monoclinic HfO2 in P21/c, Sc on Hf's site next to Si on Hf's site, charge 0, spin 1/2, about C1 symmetry, nucleus: O with 1 Si at 1.83 Å and 2 Hf at 2.11 Å, 2.48 Å from the atom with the most spin / r2SCAN on HSE06 geometries (remark: a lower, rearranged state exists; in a test radical the isotropic part was over 25% off the all-electron value) / ¹⁷O A<sub>iso</sub>: -4.23 MHz / A<sub>dip</sub>(¹⁷O) (A∥ = A<sub>iso</sub> + 2A_dip): -4.17 MHz
θ-alumina in C2/m, H interstitial adjacent to a substitutional Ga impurity at the Al site, charge 0, spin 1/2, on the Al site with 4 O at a mean 1.77 Å, about C1 symmetry, nucleus: O with 2 Al at 1.75 to 1.82 Å and 1 Ga at 1.83 Å, 2.52 Å from the atom with the most spin / r2SCAN on HSE06 geometries (remark: this charge is never the stable one; in a test radical the isotropic part was over 25% off the all-electron value) / ¹⁷O A<sub>iso</sub>: -43.2 MHz / A<sub>dip</sub>(¹⁷O) (A∥ = A<sub>iso</sub> + 2A_dip): -8.42 MHz